First-principles data

the breaking of the Si-Ge bond in a cluster model of SiGe, SiH(GeH3)(SiH3)-GeH3, on reaction with HF in the aqueous phase (associative pathway, 3 additional explicit waters, etchant concentration 1 mol/L) was studied in ωB97M-V/SMD//B3LYP-D4 (remark: this method missed its lab check), where its G(reactant complex) − G(separated reactants) at 25 °C equals 27.8 kJ/mol, its Gibbs free energy at 25 °C of adduct intermediate Int1 referenced to the infinitely separated reactants equals 81.9 kJ/mol, its free energy of the second transition state (Si–Ge bond breaking) relative to the isolated reactants at 25 °C equals 104.0 kJ/mol, its G_rel of intermediate 2 after bond scission and attachment of a new group to the center (25 °C, reference: separated reactants) equals 98.3 kJ/mol and its G_rel of the product complex (25 °C, reference: infinitely separated reactants) equals -25.5 kJ/mol.